Simulation summary

Calculations on Na2TlCeBr6 (space group R3) with r2SCAN+U yield a field gradient Vzz (Tl) of 4.43 ×10²¹ V/m² and a field gradient's asymmetry (Tl) of 0.00. With r²SCAN, we obtain for ordered K0.5Li0.5NH2SO3 (space group P21) a field gradient Vzz (K) of -1.68 ×10²¹ V/m², a field gradient's asymmetry (K) of 0.62, a quadrupole coupling size (K) of 2.45 MHz, a highest NQR line (K) of 1.30 MHz, a field gradient Vzz (Li) of 0.03 ×10²¹ V/m² and a field gradient's asymmetry (Li) of 0.90. Calculations on SrPdZn2Si (space group Imm2) with r²SCAN yield a field gradient Vzz (Sr) of 1.61 ×10²¹ V/m², a field gradient's asymmetry (Sr) of 0.48, a quadrupole coupling size (Sr) of 11.9 MHz, a highest NQR line (Sr) of 1.94 MHz, a field gradient Vzz (Pd) of 7.29 ×10²¹ V/m² and a field gradient's asymmetry (Pd) of 0.84. With r2SCAN+U, we obtain for Ba2Eu3Cu2Mn2O12 (space group I4/mmm) a field gradient Vzz (Ba) of 6.45 ×10²¹ V/m², a field gradient's asymmetry (Ba) of 0.21, a quadrupole coupling size (Ba) of 36.8 MHz, a highest NQR line (Ba) of 18.5 MHz, a field gradient Vzz (Cu) of -9.32 ×10²¹ V/m² and a field gradient's asymmetry (Cu) of 0.06. With r2SCAN+U, we obtain for Ba2TiTaO6 (space group Immm) a field gradient Vzz (Ba) of -1.50 ×10²¹ V/m², a field gradient's asymmetry (Ba) of 0.29, a quadrupole coupling size (Ba) of 8.58 MHz, a highest NQR line (Ba) of 4.35 MHz, a field gradient Vzz (Ti) of 7.42 ×10²¹ V/m² and a field gradient's asymmetry (Ti) of 0.34. With r2SCAN+rVV10, we obtain for Fr4OsO4 (space group I4/m) a field gradient Vzz (Fr) of 24.0 ×10²¹ V/m², a field gradient's asymmetry (Fr) of 0.27, a field gradient Vzz (O) of 1.94 ×10²¹ V/m², a field gradient's asymmetry (O) of 0.93, a quadrupole coupling size (O) of 1.20 MHz and a highest NQR line (O) of 0.321 MHz. Calculations on K2SrBe2Cl8 (space group R-3m) with r²SCAN yield a field gradient Vzz (K) of -1.16 ×10²¹ V/m², a field gradient's asymmetry (K) of 0.00, a quadrupole coupling size (K) of 1.69 MHz, a highest NQR line (K) of 0.847 MHz, a field gradient Vzz (Sr) of -6.35 ×10²¹ V/m² and a field gradient's asymmetry (Sr) of 0.00. With r2SCAN+rVV10, we obtain for AcCdBiO (space group P4/nmm) a field gradient Vzz (Ac) of 30.5 ×10²¹ V/m², a field gradient's asymmetry (Ac) of 0.00, a field gradient Vzz (Cd) of -2.52 ×10²¹ V/m², a field gradient's asymmetry (Cd) of 0.00, a field gradient Vzz (Bi) of 25.2 ×10²¹ V/m² and a field gradient's asymmetry (Bi) of 0.00. Calculations on LaRh3In2 (space group P6/mmm) with r²SCAN yield a field gradient Vzz (In) of -20.3 ×10²¹ V/m², a field gradient's asymmetry (In) of 0.00, a quadrupole coupling size (In) of 379 MHz and a highest NQR line (In) of 63.1 MHz. Calculations on V2Ir3Pt (space group Cmmm) with r²SCAN yield a field gradient Vzz (V) of 0.45 ×10²¹ V/m², a field gradient's asymmetry (V) of 0.67, a quadrupole coupling size (V) of 0.561 MHz and a highest NQR line (V) of 0.115 MHz. With r²SCAN, we obtain for RbV5Se8 (space group C2/m) a field gradient Vzz (Rb) of 4.92 ×10²¹ V/m², a field gradient's asymmetry (Rb) of 0.32, a quadrupole coupling size (Rb) of 15.9 MHz and a highest NQR line (Rb) of 8.08 MHz. Calculations on NbP2NCl12 (space group C2/c) with r2SCAN+rVV10 yield a field gradient Vzz (N) of 6.69 ×10²¹ V/m², a field gradient's asymmetry (N) of 0.17, a quadrupole coupling size (N) of 3.31 MHz and a highest NQR line (N) of 2.62 MHz.